Relaxed structures from a DFT study of these cases:
- (cyclopentadienyl)indium adsorbed on a full inhibitor layer of (dimethylamino)trimethylsilane (bound by SiMe3(NMe2) + H* → SiC3H9* + C2H7N; 2.7 per nm²) on amorphous Al2O3 with 7.2 OH per nm²
- the reaction O-H* + InCp → O-In* + CpH (InCp = (cyclopentadienyl)indium) at a full inhibitor layer of (dimethylamino)trimethylsilane (bound by SiMe3(NMe2) + H* → SiC3H9* + C2H7N; 2.7 per nm²) on amorphous Al2O3 with 7.2 OH per nm²
- the reaction O-[C3H9Si]* + InCp → O-In* + [C3H9Si]C5H5 (InCp = (cyclopentadienyl)indium) at a full inhibitor layer of (dimethylamino)trimethylsilane (bound by SiMe3(NMe2) + H* → SiC3H9* + C2H7N; 2.7 per nm²) on amorphous Al2O3 with 7.2 OH per nm²
- (cyclopentadienyl)indium adsorbed on a full inhibitor layer of (dimethylamino)trimethylsilane (bound by SiMe3(NMe2) + H* → SiC3H9* + C2H7N; 2.7 per nm²), less one molecule per cell, on amorphous Al2O3 with 7.2 OH per nm²
- the reaction O-H* + InCp → O-In* + CpH (InCp = (cyclopentadienyl)indium) at a full inhibitor layer of (dimethylamino)trimethylsilane (bound by SiMe3(NMe2) + H* → SiC3H9* + C2H7N; 2.7 per nm²), less one molecule per cell, on amorphous Al2O3 with 7.2 OH per nm²
- the reaction O-[C3H9Si]* + InCp → O-In* + [C3H9Si]C5H5 (InCp = (cyclopentadienyl)indium) at a full inhibitor layer of (dimethylamino)trimethylsilane (bound by SiMe3(NMe2) + H* → SiC3H9* + C2H7N; 2.7 per nm²), less one molecule per cell, on amorphous Al2O3 with 7.2 OH per nm²

They can include metastable forms and reference structures, such as a clean host or a free molecule. Learned potentials proposed many of the starting structures, and made any amorphous part.

A slab (Al36C14H43InO61Si3), relaxed in r2SCAN+rVV10 with the first 52 atoms held:
158
Lattice="10.3634 0 0 -0.0736 10.699 0 0 0 30" pbc="T T F"
H 0.559 4.656 6
H 9.607 0.713 6.199
H 5.632 10.403 6.731
O 0.467 5.129 6.829
O 9.748 10.666 6.761
H 9.216 6.821 7.071
O 5.081 10.394 7.52
H 5.85 3.325 7.611
H 1.074 0.032 7.696
O 8.667 6.339 7.703
O 9.895 2.857 7.856
O 7.309 9.059 7.923
O 7.394 1.112 8.008
O 5.21 2.731 8.013
O 2.407 3.369 8.13
Al 9.449 4.684 8.081
Al 1.776 5.05 8.104
O 2.843 6.349 8.106
Al 8.641 10.293 8.097
O 1.708 0.529 8.281
Al 1.059 2.227 8.485
Al 5.694 1.061 8.626
O 7.882 4.029 8.639
O 9.609 8.793 8.656
Al 8.473 2.212 8.85
Al 5.698 9.097 8.78
Al 8.071 7.672 8.858
O 3.776 9.044 9.201
Al 3.864 3.176 9.336
O 0.419 4.942 9.326
O 9.387 0.712 9.424
Al 3.141 7.388 9.432
O 4.031 1.361 9.509
O 6.329 7.542 9.528
Al 2.936 10.63 9.5
O 5.972 10.427 9.972
Al 6.879 4.149 10.114
O 0.801 2.328 10.245
O 5.134 4.168 10.174
Al 10.305 8.272 10.16
O 1.593 7.613 10.329
O 9.011 7.104 10.36
O 7.605 2.534 10.503
O 2.728 4.054 10.619
Al 0.226 0.58 10.739
O 4.096 6.629 10.674
Al 0.954 4.024 10.781
O 1.936 10.629 10.955
O 7.274 5.504 11.122
Al 5.875 6.843 11.183
O 9.971 9.604 11.252
Al 4.009 4.947 11.604
Al 5.875 10.122 11.642
Al 8.891 5.923 11.7
O 10.066 4.55 11.957
Al 8.005 1.814 12.092
Al 1.998 7.282 12.084
O 9.728 1.313 12.207
O 6.369 8.452 12.189
O 4.38 10.539 12.51
O 6.872 0.55 12.586
O 2.472 5.649 12.56
O 5.239 5.97 12.613
O 0.292 7.448 12.679
Al 2.543 10.398 12.694
O 4.49 3.602 12.806
Al 10.098 9.148 12.902
O 2.75 8.534 13.08
O 7.603 3.116 13.175
O 2.292 1.444 13.298
O 8.628 5.938 13.504
O 0.886 10.242 13.535
Al 0.367 1.229 13.729
Al 3.501 2.549 13.788
Al 6.011 3.335 13.809
Al 9.704 4.348 13.832
Al 7.077 8.516 13.864
Al 5.36 0.231 14.048
O 8.824 8.616 13.956
Al 2.257 5.395 14.295
Al 5.144 6.147 14.313
O 0.219 2.892 14.386
Al 9.965 7.058 14.445
O 5.05 1.909 14.489
O 0.556 5.526 14.54
H 1.605 3.338 14.83
O 2.574 3.711 14.798
O 6.499 7.153 14.794
O 6.619 9.98 14.793
O 6.038 4.723 14.922
O 3.504 6.546 14.852
O 3.864 10.004 14.925
O 9.416 0.853 14.954
Al 2.856 8.329 14.954
Al 7.65 5.638 15.083
O 1.007 8.042 15.203
O 8.636 4.169 15.341
Al 8.025 10.665 15.7
Al 9.192 2.517 15.782
O 8.863 6.763 15.933
H 3.841 10.175 15.88
H 0.899 8.177 16.154
O 7.568 1.602 16.272
H 8.569 7.605 16.332
O 3.041 8.425 16.715
H 6.923 1.858 16.946
H 3.831 2.995 16.918
O 8.525 9.491 16.863
H 0.687 5.539 17.112
H 5.487 6.298 17.068
H 6.125 8.951 17.14
O 10.032 2.595 17.288
H 2.023 4.46 17.529
H 0.654 0.534 17.621
H 3.989 5.56 17.646
H 1.333 9.617 17.645
C 4.283 2.57 17.802
H 6.2 3.692 17.945
C 1.128 4.951 17.922
C 4.726 6.338 17.852
Si 3.999 8.06 17.974
C 5.487 9.172 17.997
H 5.252 10.24 18.002
H 8.218 5.091 18.147
C 0.623 10.276 18.148
C 5.552 2.918 18.33
Si 9.262 9.607 18.335
H 2.776 1.079 18.469
Si 10.249 3.669 18.485
H 9.836 7.187 18.484
C 3.723 1.57 18.629
H 1.436 5.634 18.717
H 5.237 6.09 18.788
H 6.081 8.971 18.893
H 8.458 1.09 19.037
C 8.654 4.518 18.969
C 9.286 7.907 19.093
H 1.019 10.469 19.149
H 8.273 7.518 19.22
H 7.924 3.784 19.312
C 8.432 0.084 19.462
C 5.768 2.136 19.494
H 2.108 7.68 19.563
C 3.061 8.214 19.584
H 7.317 10.515 19.627
C 4.639 1.304 19.677
H 8.83 5.213 19.793
H 2.846 9.26 19.812
H 1.312 2.147 19.894
C 0.456 2.806 20.049
H 6.637 2.165 20.133
In 3.833 3.767 20.129
H 9.757 7.935 20.08
H 8.934 0.121 20.434
H 3.655 7.809 20.408
H 4.511 0.574 20.463
H 10.009 2.197 20.456
H 0.724 3.542 20.812

A slab (Al36C14H43InO61Si3), relaxed in r2SCAN+rVV10 with the first 52 atoms held:
158
Lattice="10.3634 0 0 -0.0736 10.699 0 0 0 30" pbc="T T F"
H 0.559 4.656 6
H 9.607 0.713 6.199
H 5.632 10.403 6.731
O 0.467 5.129 6.829
O 9.748 10.666 6.761
H 9.216 6.821 7.071
O 5.081 10.394 7.52
H 5.85 3.325 7.611
H 1.074 0.032 7.696
O 8.667 6.339 7.703
O 9.895 2.857 7.856
O 7.309 9.059 7.923
O 7.394 1.112 8.008
O 5.21 2.731 8.013
O 2.407 3.369 8.13
Al 9.449 4.684 8.081
Al 1.776 5.05 8.104
O 2.843 6.349 8.106
Al 8.641 10.293 8.097
O 1.708 0.529 8.281
Al 1.059 2.227 8.485
Al 5.694 1.061 8.626
O 7.882 4.029 8.639
O 9.609 8.793 8.656
Al 8.473 2.212 8.85
Al 5.698 9.097 8.78
Al 8.071 7.672 8.858
O 3.776 9.044 9.201
Al 3.864 3.176 9.336
O 0.419 4.942 9.326
O 9.387 0.712 9.424
Al 3.141 7.388 9.432
O 4.031 1.361 9.509
O 6.329 7.542 9.528
Al 2.936 10.63 9.5
O 5.972 10.427 9.972
Al 6.879 4.149 10.114
O 0.801 2.328 10.245
O 5.134 4.168 10.174
Al 10.305 8.272 10.16
O 1.593 7.613 10.329
O 9.011 7.104 10.36
O 7.605 2.534 10.503
O 2.728 4.054 10.619
Al 0.226 0.58 10.739
O 4.096 6.629 10.674
Al 0.954 4.024 10.781
O 1.936 10.629 10.955
O 7.274 5.504 11.122
Al 5.875 6.843 11.183
O 9.971 9.604 11.252
Al 4.009 4.947 11.604
Al 5.876 10.119 11.64
Al 8.889 5.926 11.7
O 10.065 4.555 11.952
Al 8.001 1.813 12.093
Al 1.999 7.282 12.085
O 9.722 1.308 12.203
O 6.372 8.455 12.191
O 4.382 10.542 12.503
O 6.87 0.546 12.592
O 2.476 5.651 12.565
O 5.24 5.968 12.612
O 0.294 7.455 12.683
Al 2.547 10.396 12.699
O 4.487 3.602 12.812
Al 10.096 9.152 12.901
O 2.756 8.531 13.083
O 7.59 3.112 13.174
O 2.294 1.443 13.298
O 8.633 5.946 13.504
O 0.889 10.24 13.536
Al 0.367 1.226 13.719
Al 3.498 2.551 13.796
Al 6.006 3.344 13.815
Al 9.711 4.359 13.823
Al 7.081 8.529 13.867
Al 5.363 0.24 14.035
O 8.828 8.63 13.968
Al 2.265 5.399 14.302
Al 5.152 6.153 14.313
O 0.212 2.891 14.355
Al 9.97 7.061 14.447
O 5.048 1.912 14.502
O 0.561 5.529 14.536
O 2.578 3.714 14.807
O 6.511 7.155 14.777
O 6.609 9.99 14.81
O 9.407 0.848 14.944
H 1.619 3.344 14.851
O 6.039 4.73 14.931
O 3.515 6.547 14.861
O 3.843 10.024 14.904
Al 2.864 8.327 14.959
Al 7.653 5.641 15.09
O 1.018 8.033 15.213
O 8.646 4.173 15.33
Al 8.021 10.674 15.711
Al 9.229 2.527 15.754
H 3.783 10.241 15.846
O 8.87 6.767 15.935
H 0.935 8.104 16.174
O 7.598 1.632 16.294
H 8.567 7.598 16.346
O 3.05 8.424 16.715
O 8.443 9.516 16.918
H 7.029 1.908 17.015
H 0.766 5.562 17.015
O 10.149 2.596 17.205
H 6.212 7.852 17.191
H 2.15 4.582 17.532
H 5.254 6.399 17.559
H 1.203 9.658 17.609
H 5.241 10.568 17.601
H 0.598 0.596 17.721
C 1.196 5.011 17.855
C 5.502 7.412 17.894
H 8.389 5.123 18.072
Si 3.964 8.463 18.054
C 0.551 10.311 18.194
H 3.701 0.225 18.264
C 4.487 10.249 18.331
Si 0.003 3.675 18.401
Si 9.191 9.636 18.388
H 9.842 7.238 18.532
H 1.398 5.722 18.659
C 8.731 4.453 18.866
H 6.002 7.309 18.861
H 7.958 3.699 19.034
H 4.106 4.444 19.006
H 8.264 1.094 19.12
C 9.267 7.936 19.145
H 5.181 1.993 19.226
H 1.018 10.432 19.178
H 8.275 7.502 19.281
H 4.928 10.385 19.322
C 8.279 0.07 19.502
H 1.691 2.344 19.644
H 3.015 6.786 19.616
C 3.02 7.877 19.56
H 1.984 8.217 19.563
H 7.174 10.426 19.609
C 4.826 4.131 19.749
H 8.8 5.044 19.782
C 0.733 2.811 19.893
C 5.395 2.839 19.863
H 9.748 7.979 20.127
H 0.074 2.031 20.279
H 8.722 0.103 20.502
H 3.496 8.247 20.473
H 0.909 3.529 20.699
C 5.375 4.941 20.773
H 5.15 5.983 20.944
C 6.295 2.852 20.959
H 6.906 2.023 21.286
C 6.283 4.15 21.517
In 3.907 3.133 21.992
H 6.878 4.487 22.354

A slab (Al36C14H43InO61Si3), relaxed in r2SCAN+rVV10 with the first 52 atoms held:
158
Lattice="10.3634 0 0 -0.0736 10.699 0 0 0 30" pbc="T T F"
H 0.559 4.656 6
H 9.607 0.713 6.199
H 5.632 10.403 6.731
O 0.467 5.129 6.829
O 9.748 10.666 6.761
H 9.216 6.821 7.071
O 5.081 10.394 7.52
H 5.85 3.325 7.611
H 1.074 0.032 7.696
O 8.667 6.339 7.703
O 9.895 2.857 7.856
O 7.309 9.059 7.923
O 7.394 1.112 8.008
O 5.21 2.731 8.013
O 2.407 3.369 8.13
Al 9.449 4.684 8.081
Al 1.776 5.05 8.104
O 2.843 6.349 8.106
Al 8.641 10.293 8.097
O 1.708 0.529 8.281
Al 1.059 2.227 8.485
Al 5.694 1.061 8.626
O 7.882 4.029 8.639
O 9.609 8.793 8.656
Al 8.473 2.212 8.85
Al 5.698 9.097 8.78
Al 8.071 7.672 8.858
O 3.776 9.044 9.201
Al 3.864 3.176 9.336
O 0.419 4.942 9.326
O 9.387 0.712 9.424
Al 3.141 7.388 9.432
O 4.031 1.361 9.509
O 6.329 7.542 9.528
Al 2.936 10.63 9.5
O 5.972 10.427 9.972
Al 6.879 4.149 10.114
O 0.801 2.328 10.245
O 5.134 4.168 10.174
Al 10.305 8.272 10.16
O 1.593 7.613 10.329
O 9.011 7.104 10.36
O 7.605 2.534 10.503
O 2.728 4.054 10.619
Al 0.226 0.58 10.739
O 4.096 6.629 10.674
Al 0.954 4.024 10.781
O 1.936 10.629 10.955
O 7.274 5.504 11.122
Al 5.875 6.843 11.183
O 9.971 9.604 11.252
Al 4.009 4.947 11.604
Al 5.877 10.123 11.643
Al 8.89 5.924 11.699
O 10.066 4.552 11.954
Al 8.006 1.812 12.091
Al 2 7.282 12.084
O 9.729 1.313 12.205
O 6.367 8.452 12.19
O 4.383 10.54 12.515
O 6.878 0.546 12.586
O 2.472 5.649 12.561
O 5.24 5.968 12.612
O 0.293 7.451 12.679
Al 2.545 10.398 12.695
O 4.486 3.601 12.812
Al 10.097 9.15 12.901
O 2.752 8.534 13.081
O 7.6 3.112 13.173
O 2.296 1.443 13.303
O 8.629 5.942 13.502
O 0.888 10.243 13.533
Al 0.372 1.229 13.724
Al 3.501 2.551 13.803
Al 6.01 3.335 13.807
Al 9.708 4.353 13.827
Al 7.076 8.517 13.864
O 8.824 8.624 13.957
Al 5.355 0.229 14.056
Al 2.259 5.394 14.297
Al 5.145 6.146 14.314
O 0.219 2.893 14.373
Al 9.968 7.061 14.442
O 5.052 1.91 14.5
O 0.558 5.529 14.539
H 1.607 3.341 14.84
O 2.574 3.713 14.812
O 6.5 7.152 14.791
O 6.617 9.98 14.798
O 9.416 0.853 14.949
O 6.04 4.722 14.922
O 3.505 6.546 14.851
O 3.862 10.004 14.932
Al 2.858 8.327 14.958
Al 7.652 5.639 15.086
O 1.007 8.046 15.202
O 8.639 4.168 15.331
Al 8.031 10.658 15.696
Al 9.203 2.518 15.767
O 8.866 6.775 15.925
H 3.838 10.168 15.889
H 0.895 8.19 16.151
O 7.58 1.596 16.284
H 8.571 7.618 16.323
O 3.042 8.423 16.717
O 8.512 9.485 16.87
H 6.933 1.816 16.965
H 0.708 5.642 17.092
H 5.546 6.394 17.056
O 10.074 2.622 17.255
H 6.083 9.106 17.301
H 5.296 3.39 17.378
H 2.881 2.205 17.514
H 1.975 4.529 17.622
H 4.061 5.57 17.554
H 0.677 0.545 17.702
H 1.306 9.608 17.662
C 4.766 6.36 17.821
C 1.059 5.039 17.934
H 8.387 5.495 17.918
Si 3.968 8.047 17.998
C 5.387 9.243 18.131
C 3.686 2.099 18.229
C 4.967 2.707 18.153
H 7.643 3.931 18.227
C 0.607 10.264 18.184
H 5.066 10.288 18.164
Si 10.119 3.777 18.399
Si 9.229 9.635 18.352
C 8.436 4.609 18.55
H 9.78 7.221 18.602
H 1.315 5.71 18.758
H 5.264 6.076 18.753
H 8.512 1.167 18.979
H 5.946 9.053 19.051
C 9.217 7.962 19.173
H 1 10.398 19.196
C 5.707 2.304 19.295
H 8.2 7.58 19.294
C 8.403 0.173 19.416
C 3.644 1.324 19.413
H 6.713 2.6 19.546
H 1.969 7.681 19.459
H 7.267 10.664 19.528
H 8.212 4.918 19.574
C 2.973 8.092 19.583
H 2.809 0.729 19.745
H 2.866 9.117 19.944
H 1.012 2.327 19.989
C 4.891 1.445 20.067
C 0.18 3.03 20.063
In 3.777 3.819 20.231
H 9.669 8.026 20.166
H 8.855 0.202 20.412
H 3.477 7.519 20.366
H 9.695 2.49 20.489
H 0.459 3.814 20.773
H 5.178 0.956 20.986

A slab (Al36C9H38O61Si3), relaxed in r2SCAN+rVV10 with the first 52 atoms held:
147
Lattice="10.3634 0 0 -0.0736 10.699 0 0 0 27.5" pbc="T T F"
H 0.559 4.656 6
H 9.607 0.713 6.199
H 5.632 10.403 6.731
O 0.467 5.129 6.829
O 9.748 10.666 6.761
H 9.216 6.821 7.071
O 5.081 10.394 7.52
H 5.85 3.325 7.611
H 1.074 0.032 7.696
O 8.667 6.339 7.703
O 9.895 2.857 7.856
O 7.309 9.059 7.923
O 7.394 1.112 8.008
O 5.21 2.731 8.013
O 2.407 3.369 8.13
Al 9.449 4.684 8.081
Al 1.776 5.05 8.104
O 2.843 6.349 8.106
Al 8.641 10.293 8.097
O 1.708 0.529 8.281
Al 1.059 2.227 8.485
Al 5.694 1.061 8.626
O 7.882 4.029 8.639
O 9.609 8.793 8.656
Al 8.473 2.212 8.85
Al 5.698 9.097 8.78
Al 8.071 7.672 8.858
O 3.776 9.044 9.201
Al 3.864 3.176 9.336
O 0.419 4.942 9.326
O 9.387 0.712 9.424
Al 3.141 7.388 9.432
O 4.031 1.361 9.509
O 6.329 7.542 9.528
Al 2.936 10.63 9.5
O 5.972 10.427 9.972
Al 6.879 4.149 10.114
O 0.801 2.328 10.245
O 5.134 4.168 10.174
Al 10.305 8.272 10.16
O 1.593 7.613 10.329
O 9.011 7.104 10.36
O 7.605 2.534 10.503
O 2.728 4.054 10.619
Al 0.226 0.58 10.739
O 4.096 6.629 10.674
Al 0.954 4.024 10.781
O 1.936 10.629 10.955
O 7.274 5.504 11.122
Al 5.875 6.843 11.183
O 9.971 9.604 11.252
Al 4.009 4.947 11.604
Al 5.877 10.12 11.641
Al 8.89 5.926 11.701
O 10.066 4.555 11.953
Al 8.004 1.814 12.092
Al 1.998 7.281 12.084
O 9.726 1.309 12.204
O 6.372 8.455 12.194
O 4.381 10.541 12.505
O 6.869 0.551 12.588
O 2.475 5.651 12.564
O 5.24 5.97 12.614
O 0.291 7.451 12.681
Al 2.545 10.395 12.693
O 4.492 3.6 12.807
Al 10.096 9.15 12.902
O 2.754 8.531 13.079
O 7.601 3.115 13.174
O 2.297 1.441 13.301
O 8.63 5.943 13.505
O 0.89 10.239 13.533
Al 0.373 1.226 13.72
Al 3.503 2.549 13.792
Al 6.012 3.34 13.81
Al 9.709 4.355 13.825
Al 7.08 8.524 13.871
Al 5.363 0.236 14.039
O 8.828 8.626 13.969
Al 2.262 5.398 14.301
Al 5.151 6.149 14.316
O 0.216 2.891 14.36
Al 9.969 7.059 14.449
O 5.052 1.911 14.5
O 0.56 5.528 14.537
H 1.622 3.342 14.843
O 2.581 3.713 14.8
O 6.507 7.155 14.79
O 6.616 9.991 14.801
O 9.42 0.847 14.948
O 6.044 4.726 14.926
O 3.513 6.546 14.859
O 3.87 10.002 14.915
Al 2.864 8.326 14.955
Al 7.656 5.637 15.091
O 1.016 8.036 15.205
O 8.65 4.172 15.34
Al 8.027 10.673 15.7
Al 9.238 2.526 15.763
O 8.868 6.767 15.94
H 3.845 10.158 15.871
H 0.922 8.146 16.162
O 7.603 1.629 16.282
H 8.56 7.602 16.342
O 3.05 8.436 16.711
O 8.43 9.518 16.914
H 7.023 1.881 17.003
H 0.751 5.604 17.098
O 10.147 2.581 17.222
H 5.835 6.936 17.197
H 2.153 4.554 17.377
H 0.658 0.47 17.596
H 4.507 5.834 17.623
H 1.219 9.511 17.642
H 5.782 9.808 17.606
C 1.255 4.977 17.837
C 5.048 6.733 17.93
Si 3.913 8.218 18.069
C 0.574 10.228 18.151
H 8.387 4.923 18.302
C 4.978 9.736 18.345
H 4.376 10.651 18.314
Si 0.123 3.611 18.432
Si 9.179 9.665 18.381
H 9.635 7.234 18.613
H 1.579 5.609 18.667
H 5.536 6.52 18.886
H 8.53 1.239 18.979
C 8.894 4.354 19.087
H 1.027 10.423 19.126
C 9.108 7.992 19.199
H 1.823 7.627 19.305
H 8.076 7.65 19.32
H 5.446 9.694 19.331
C 8.396 0.253 19.43
H 8.211 3.576 19.439
H 1.921 2.243 19.458
H 7.329 0.067 19.552
C 2.803 8.026 19.568
C 0.999 2.708 19.815
H 9.072 5.036 19.921
H 2.64 8.986 20.062
H 0.376 1.922 20.247
H 9.569 8.019 20.19
H 3.253 7.351 20.301
H 8.845 0.29 20.427
H 1.264 3.403 20.616

A slab (Al36C14H43InO61Si3), relaxed in r2SCAN+rVV10 with the first 52 atoms held:
158
Lattice="10.3634 0 0 -0.0736 10.699 0 0 0 30" pbc="T T F"
H 0.559 4.656 6
H 9.607 0.713 6.199
H 5.632 10.403 6.731
O 0.467 5.129 6.829
O 9.748 10.666 6.761
H 9.216 6.821 7.071
O 5.081 10.394 7.52
H 5.85 3.325 7.611
H 1.074 0.032 7.696
O 8.667 6.339 7.703
O 9.895 2.857 7.856
O 7.309 9.059 7.923
O 7.394 1.112 8.008
O 5.21 2.731 8.013
O 2.407 3.369 8.13
Al 9.449 4.684 8.081
Al 1.776 5.05 8.104
O 2.843 6.349 8.106
Al 8.641 10.293 8.097
O 1.708 0.529 8.281
Al 1.059 2.227 8.485
Al 5.694 1.061 8.626
O 7.882 4.029 8.639
O 9.609 8.793 8.656
Al 8.473 2.212 8.85
Al 5.698 9.097 8.78
Al 8.071 7.672 8.858
O 3.776 9.044 9.201
Al 3.864 3.176 9.336
O 0.419 4.942 9.326
O 9.387 0.712 9.424
Al 3.141 7.388 9.432
O 4.031 1.361 9.509
O 6.329 7.542 9.528
Al 2.936 10.63 9.5
O 5.972 10.427 9.972
Al 6.879 4.149 10.114
O 0.801 2.328 10.245
O 5.134 4.168 10.174
Al 10.305 8.272 10.16
O 1.593 7.613 10.329
O 9.011 7.104 10.36
O 7.605 2.534 10.503
O 2.728 4.054 10.619
Al 0.226 0.58 10.739
O 4.096 6.629 10.674
Al 0.954 4.024 10.781
O 1.936 10.629 10.955
O 7.274 5.504 11.122
Al 5.875 6.843 11.183
O 9.971 9.604 11.252
Al 4.009 4.947 11.604
Al 5.875 10.115 11.634
Al 8.896 5.925 11.697
O 10.079 4.562 11.961
Al 7.997 1.814 12.091
Al 2 7.27 12.096
O 9.714 1.306 12.197
O 6.367 8.453 12.185
O 4.383 10.547 12.487
O 6.871 0.54 12.587
O 2.49 5.644 12.6
O 5.233 5.974 12.619
O 4.529 3.563 12.731
O 0.287 7.449 12.681
Al 2.554 10.42 12.698
Al 10.106 9.153 12.904
O 2.738 8.547 13.071
O 7.601 3.093 13.2
O 2.298 1.487 13.306
O 8.644 5.947 13.502
O 0.893 10.265 13.522
Al 0.364 1.243 13.698
Al 3.499 2.628 13.798
Al 5.999 3.355 13.784
Al 9.749 4.378 13.844
Al 7.071 8.536 13.857
Al 5.365 0.264 14.01
O 8.818 8.642 13.961
Al 5.118 6.171 14.319
O 0.141 2.871 14.364
Al 2.293 5.354 14.355
Al 9.967 7.063 14.447
O 5.063 1.927 14.496
O 0.58 5.541 14.573
O 6.498 7.165 14.772
O 6.599 10 14.801
O 2.856 3.813 14.912
O 6.036 4.744 14.907
O 3.498 6.621 14.894
Al 2.821 8.366 14.948
O 3.84 10.037 14.877
O 9.431 0.813 14.98
Al 7.639 5.658 15.053
O 0.964 8.084 15.18
O 8.632 4.202 15.351
Al 9.167 2.531 15.682
Al 8.014 10.655 15.703
H 3.705 10.325 15.792
O 8.847 6.776 15.931
H 0.86 8.279 16.121
O 7.617 1.624 16.308
H 8.527 7.614 16.314
In 2.001 2.197 16.449
O 2.871 8.589 16.719
H 6.931 1.951 16.897
O 8.38 9.493 16.928
H 0.603 5.586 17.109
H 5.993 8.599 17.108
O 10.168 2.654 17.156
H 4.885 2.384 17.306
H 5.464 6.949 17.392
H 5.919 4.834 17.483
H 4.19 4.959 17.494
C 5.453 7.956 17.806
H 1.983 4.765 17.864
H 0.955 9.665 17.878
H 4.698 0.229 18.035
C 0.949 5.093 18.022
C 5.033 4.529 18.052
H 8.146 4.993 18.069
Si 3.728 8.606 18.091
H 0.329 0.56 18.164
C 4.969 3.042 18.161
Si 10.182 3.677 18.457
H 9.574 7.16 18.53
Si 8.91 9.534 18.484
C 0.271 10.228 18.519
H 6.021 7.941 18.739
C 3.963 10.359 18.695
H 3.101 0.214 18.791
C 8.472 4.29 18.838
H 0.981 5.83 18.825
H 7.742 3.48 18.904
H 7.864 0.949 19.158
H 7.981 7.334 19.248
C 8.964 7.801 19.169
H 2.901 6.6 19.336
C 5.019 2.7 19.469
C 5.105 4.984 19.472
C 2.88 7.679 19.476
H 0.69 10.229 19.53
H 6.76 10.256 19.506
C 7.79 10.616 19.521
H 1.836 7.988 19.571
H 1.51 2.359 19.732
H 4.438 10.335 19.679
H 8.458 4.822 19.792
H 5.17 6.017 19.774
H 5.011 1.698 19.867
C 0.52 2.777 19.937
H 9.416 7.799 20.165
H 10.238 1.958 20.262
C 5.097 3.906 20.279
H 3.375 7.897 20.427
H 8.123 10.635 20.563
H 0.631 3.473 20.774
H 5.146 3.916 21.36

A slab (Al36C9H37InO61Si3), relaxed in r2SCAN+rVV10 with the first 52 atoms held:
147
Lattice="10.3634 0 0 -0.0736 10.699 0 0 0 30" pbc="T T F"
H 0.559 4.656 6
H 9.607 0.713 6.199
H 5.632 10.403 6.731
O 0.467 5.129 6.829
O 9.748 10.666 6.761
H 9.216 6.821 7.071
O 5.081 10.394 7.52
H 5.85 3.325 7.611
H 1.074 0.032 7.696
O 8.667 6.339 7.703
O 9.895 2.857 7.856
O 7.309 9.059 7.923
O 7.394 1.112 8.008
O 5.21 2.731 8.013
O 2.407 3.369 8.13
Al 9.449 4.684 8.081
Al 1.776 5.05 8.104
O 2.843 6.349 8.106
Al 8.641 10.293 8.097
O 1.708 0.529 8.281
Al 1.059 2.227 8.485
Al 5.694 1.061 8.626
O 7.882 4.029 8.639
O 9.609 8.793 8.656
Al 8.473 2.212 8.85
Al 5.698 9.097 8.78
Al 8.071 7.672 8.858
O 3.776 9.044 9.201
Al 3.864 3.176 9.336
O 0.419 4.942 9.326
O 9.387 0.712 9.424
Al 3.141 7.388 9.432
O 4.031 1.361 9.509
O 6.329 7.542 9.528
Al 2.936 10.63 9.5
O 5.972 10.427 9.972
Al 6.879 4.149 10.114
O 0.801 2.328 10.245
O 5.134 4.168 10.174
Al 10.305 8.272 10.16
O 1.593 7.613 10.329
O 9.011 7.104 10.36
O 7.605 2.534 10.503
O 2.728 4.054 10.619
Al 0.226 0.58 10.739
O 4.096 6.629 10.674
Al 0.954 4.024 10.781
O 1.936 10.629 10.955
O 7.274 5.504 11.122
Al 5.875 6.843 11.183
O 9.971 9.604 11.252
Al 4.009 4.947 11.604
Al 5.877 10.118 11.635
Al 8.893 5.925 11.698
O 10.079 4.566 11.961
Al 8.002 1.812 12.089
Al 2.004 7.274 12.096
O 9.718 1.299 12.206
O 6.368 8.453 12.185
O 4.384 10.552 12.489
O 6.877 0.539 12.587
O 2.487 5.645 12.592
O 5.236 5.969 12.619
O 4.526 3.561 12.731
O 0.295 7.457 12.691
Al 2.554 10.415 12.697
Al 10.104 9.157 12.904
O 2.748 8.547 13.073
O 7.605 3.093 13.195
O 2.304 1.475 13.328
O 8.647 5.957 13.502
O 0.898 10.258 13.522
Al 0.376 1.238 13.711
Al 3.504 2.623 13.803
Al 6.002 3.363 13.773
Al 9.75 4.383 13.841
Al 7.073 8.533 13.856
Al 5.363 0.262 14.014
O 8.822 8.652 13.971
Al 2.293 5.358 14.345
Al 5.125 6.164 14.322
O 0.137 2.872 14.355
O 5.076 1.93 14.499
Al 9.978 7.068 14.452
O 0.583 5.542 14.579
O 6.501 7.164 14.774
O 6.598 9.995 14.798
O 2.845 3.813 14.904
O 6.039 4.739 14.911
O 3.502 6.612 14.88
O 3.846 10.038 14.888
O 9.466 0.801 15.014
Al 2.841 8.358 14.951
Al 7.641 5.661 15.061
O 0.986 8.08 15.201
O 8.634 4.206 15.342
Al 9.169 2.534 15.667
Al 8.019 10.647 15.692
H 3.755 10.28 15.821
O 8.856 6.782 15.933
H 0.894 8.231 16.151
O 7.607 1.626 16.271
H 8.537 7.619 16.319
In 2.045 2.349 16.542
H 6.767 1.989 16.559
O 2.949 8.541 16.723
O 8.352 9.5 16.942
O 10.146 2.694 17.151
H 0.525 5.671 17.202
H 6.097 7.923 17.249
H 5.104 6.475 17.516
H 0.998 9.698 17.8
H 5.013 10.695 17.818
H 7.985 5.02 17.938
C 5.36 7.465 17.912
H 0.343 0.589 18.047
H 1.87 4.805 17.964
C 0.833 5.141 18.107
Si 3.816 8.507 18.091
Si 10.036 3.718 18.446
C 0.314 10.268 18.435
H 3.471 0.211 18.509
H 9.507 7.16 18.544
Si 8.951 9.571 18.474
C 4.287 10.274 18.524
H 7.582 3.458 18.673
C 8.281 4.297 18.701
H 0.859 5.848 18.937
H 5.826 7.311 18.889
H 7.851 0.969 19.115
C 8.974 7.854 19.194
H 7.966 7.461 19.336
H 0.752 10.314 19.436
H 2.878 6.704 19.508
C 2.845 7.795 19.526
H 1.798 8.1 19.519
H 4.726 10.351 19.52
C 7.882 10.668 19.543
H 8.174 4.783 19.674
H 6.883 10.246 19.658
H 1.262 2.406 19.845
C 0.258 2.82 19.976
H 9.958 1.995 20.241
H 9.475 7.854 20.167
H 8.387 0.076 20.542
H 3.282 8.119 20.475
H 0.295 3.508 20.824
